Computed values

AlGaY₂ [Fm3̄m] by hybrid DFT (HSE06) => calculated energy band gap 0.0 eV
3C-carborundum by CAM-B3LYP => calculated energy band gap 5.5 eV; vs lab value: band gap 2.2 eV (3C, bulk)
In₃Er₂La [P4/mmm] by DFT (LDA) => calculated energy band gap 0.0 eV
GaInSe₂ [P3m1] by HSE06+D3 => calculated energy band gap 1.4 eV
Zn₄CdS₃Te₂ [R3m], external pressure of 4 GPa by HSE12s => calculated energy band gap 1.4 eV
Al₆Cu₃ScHf₂ [C2/m] by hybrid DFT (HSE06) => calculated energy band gap 0.0 eV
GaAuPdCa [R3m] by r2SCAN+SOC => calculated energy band gap 0.0 eV
Cr2WNi9 [P-3m1] by AM05 => calculated energy band gap 0.0 eV
Al2PSb [Pmn21], on the lattice of Ga2PSb by B1WC => calculated energy band gap 1.3 eV
Gd3ScO [Pm-3m], at 3 GPa by HISS (remark: not the ground state) => calculated energy band gap 0.0 eV
ZnCu₂SiSe₂Te₂ [Fmm2], uniaxial strain ε = +1% along [001] by hybrid DFT (HSE06) => calculated energy band gap 1.0 eV
GaLi₂BO₄ [I4̄] by SCAN+rVV10 => calculated energy band gap 5.2 eV
PtRh₂Ru [I4̄m2], uniaxial strain ε = +1.5% along [001] by mBEEF => calculated energy band gap 0.0 eV
BaB₂GeO₆ [R3̄], uniaxial strain ε = +1.5% along [0001] by DD-RSH-CAM => calculated energy band gap 8.4 eV
galena (lead monosulfide) [Fm3̄m], biaxially strained by -2% in the (111) plane by r2SCAN0 => calculated energy band gap 1.3 eV; vs lab value: unstrained PbS (NaCl type, Fm-3m): band gap 0.42 eV (300 K, direct)
K5AuBi2 [R-3m] by TPSSh => calculated energy band gap 0.8 eV
NbTaMo4 [Cmmm], +1.5% shear strain between [100] and [001] by DFT (PBEsol) => calculated energy band gap 0.0 eV
As₄SOSe₄ [Cm] by B3PW91 => calculated energy band gap 1.7 eV
GaZr₂Sb₃ [P4̄m2] by hybrid DFT (HSE06) => calculated energy band gap 0.0 eV
B2 NiMn [Pm-3m], +0.8% uniaxial strain along [110] by hybrid DFT (HSE06) => calculated energy band gap 0.0 eV; vs lab value: unstrained NiMn (L1_0, P4/mmm): band gap 0 eV (a metal, no gap)
In₂PAs [P2₁/m] by hybrid DFT (HSE06) => calculated energy band gap 0.9 eV
Rb2KTcO4 [I-4], at 7.5 GPa by r2SCAN0 => calculated energy band gap 3.4 eV
Mg₂SnRb₂Te₄ [C2/m] by hybrid DFT (HSE06) => calculated energy band gap 1.7 eV
Al₃PtRhRu [Amm2], biaxially strained by -1.5% in the (001) plane by TM => calculated energy band gap 0.0 eV